A neutral Co vacancy in CoTeBr (Cm) (36-atom cell) was studied in PBEsol+DMFT, where its largest long-lived d-shell local moment in the paramagnetic state equals 0.144 μ_B and its largest unscreened (instantaneous) d-shell local moment equals 1.374 μ_B.
Within TM, TiTe2 (P63mc, no. 186) (remark: doubtful: it includes the strain energy of another functional's geometry) is found to have a ΔHf of -0.75 eV per atom. Measurements on TiTe2 (P-3m1) find a formation enthalpy of -50.9 kcal/mol.
P substituting for O (2-fold site) in In2Ti2O7 (C2/m) (1 in 21) was studied in DFT-PBEsol, where its calculated HOMO-LUMO energy gap ΔEHL equals 0.776 eV.
AgF2H (11-20) (R-3m, no. 166) (7.4 Å thick layer) was studied in SevenNet-0+D3(BJ) (machine-learned potential), where its E_surf equals 0.29 J m⁻².